Computed values

HSE06 hybrid DFT gives a neutral S vacancy in a sheet of MoS2 (36-atom cell) a valence band maximum below the vacuum level of 6.26 eV.
DFT (PBE) gives the (001) surface of Ruddlesden-Popper barium orthoplumbate [I4/mmm, no. 139] (6.7 Å film) a valence band maximum below the vacuum level of 3.74 eV.
DFT-LDA gives a two-dimensional (2D) nanosheet of TiSn₂S₄Se₂ [Cm, no. 8] (1 layer) (remark: doubtful) a valence band maximum below the vacuum level of 6.11 eV.
r2SCAN meta-GGA predicts that the (100) surface of K₅Cl₃Br₂ [C2/m, no. 12] (6.6 Å film) has a valence band maximum below the vacuum level of 5.54 eV.